Formula & Symmetry & System & Functional & Result \\
\hline
monoclinic C$_6$Cl$_2$N$_2$S$_4$ & P2$_1$/c & at 6 GPa & HSE06+D3(BJ) & calculated band-gap energy 0.81 eV \\
monoclinic In$_2$TiSe$_3$ & P2$_1$/m & - & r2SCAN+rVV10 & mean atomic volume 24.7 Å³ per atom \\